DFT results

Crystal, Case, Method, Remark, "Trap energy E_T − E_V for the +1/0 transition, referenced to the Si valence band [eV]", "Trap energy E_T − E_V for the 0/-1 transition, referenced to the Si valence band [eV]"
an O vacancy with added H near the interface of HfO2/SiO2 on Si(001) (model 2), "0.0 Å into the Si from interface 1, the upper (001) face of Si against SiO2", HSE06 hybrid DFT, one site in one model; a metastable level; this method missed its lab check, 0.92, 0.79